Computed values

We ran vdW-DF-cx on Mn6FeGaC2 in Fm-3m, #225 and found that its density of states N(E) averaged over approximately EF ± 0.2 eV is 0.992 states/eV per atom, its degree of spin polarisation around EF is 13.28 % and its highest spin moment of any atom is 3.076 μB.
When CuZrF6 (copper(II) hexafluorozirconate) in P-3, #147 is calculated with r2SCAN, the density of states N(E) averaged over approximately EF ± 0.4 eV is 0.271 states/eV per atom, the degree of spin polarisation around EF is -100 %, the highest spin moment of any atom is 0.779 μB and the configurational energy (R-3 ordering taken as zero) is 95.09 meV/atom.
When BaCu2SnGe in I4mm (+2.4% biaxial strain in the (001) plane, other dimensions held) is calculated with r2SCAN, the avg. NN distance rNN is 2.758 angstrom, the minimum first-shell distance around Ba is 3.455 angstrom and the maximum distance from Ba to its first-shell neighbors is 3.948 angstrom.
When W3S2Se2Te2 in P3m1, #156 is calculated with TASK, the harmonic average of the effective mass of holes over crystal directions is 1.099 m0.